Calculated properties

With GGA-PBEsol, we obtain for a (001) film of Ti3SiC (about 12 Å thick (on the ordered crystal's own axes), with Ta for the outermost Ti) an electronic DOS in a window of about ±0.2 eV centered on the Fermi energy of 0.642 states/eV per atom.
Calculations on Ca₃Mg₄Sc(110) [P4/mmm] (d_slab = 10.7 Å) with r²SCAN yield an electronic DOS in a window of about ±0.2 eV centered on the Fermi energy of 0.929 states/eV per atom.